DFT results

Calculations on O on the N site (ON) (next to 1 Al, 1 Ge and 2 Mg) in monoclinic Al$_{2}$MgGeN$_{4}$ (Pm, monoclinic) (1 in 16) with r²SCAN yield a lattice constant a of 5.069 Å, a lattice constant b of 3.185 Å, a lattice constant c of 5.536 Å, a mean distance from the doped site to its 4 nearest neighbours of 1.955 Å and a change in volume per atom of 1.030 %.